formula, theory, remark, ΔEST (triplet minus singlet) [kJ/mol]
gaseous Ir((CH3)3CNH)Cl2, PW6B95-D3(BJ)//ωB97X-D3(BJ), strong spin-orbit coupling is left out, 29.6